Calculated properties

At the optPBE-vdW level, BaMgLaBiO5 [Imm2, No. 44] shows a cell volume per atom of 15.6 Å³/atom.
At the HSE06 level, CuAu3Ag2In4Sn2 [Fmm2] shows a cell volume per atom of 22.6 Å³/atom.
According to PBEsol, Hf2NiGe2 [C2/m, No. 12] has a cell volume per atom of 16.1 Å³/atom.
At the vdW-DF3-opt2 level, Sc4P3S [Cmmm] shows a cell volume per atom of 18.1 Å³/atom.
According to PET-OMat-S (machine-learned potential), Y2SiSe [R-3m] has a cell volume per atom of 24.8 Å³/atom.
At the PET-OMat-S (machine-learned potential) level, TiNbCo2Cu [Pmc21, No. 26] shows a cell volume per atom of 13.8 Å³/atom.
According to r²SCAN, Au8CdInSb6 [Immm, No. 71] has a cell volume per atom of 22.9 Å³/atom.
At the LAK level, PdIn2 [I4/mcm, No. 140] shows a cell volume per atom of 22.4 Å³/atom.
According to PBEsol, Sr3RuO5 [Immm] has a cell volume per atom of 14.3 Å³/atom.
According to r²SCAN, CaRh2GaSi [I4mm, No. 107] has a cell volume per atom of 17.4 Å³/atom.
At the SevenNet-l3i5 (machine-learned potential) level, InAl2As2Sb [I-4m2, No. 119] shows a cell volume per atom of 27.9 Å³/atom.
According to r²SCAN, LaCdIn2Al4 [P4/mmm] has a cell volume per atom of 23.2 Å³/atom.